[HSE06 on r²SCAN geometries] amorphous InGaZnO4 (cooled at 3 K/ps), In atom (bonded to 6 O; 3.88 Å from the defect) at an O vacancy (charge 0; the missing O was bonded to 1 Ga and 2 Zn; nearest metals Ga at 1.4 Å, Zn at 1.8 Å, Zn at 1.9 Å, Ga at 2.9 Å and Ga at 3.0 Å) (remark: such values missed their lab check, which had only other elements; a learned potential made the glass): indium-115 quadrupolar coupling C_Q = 196 MHz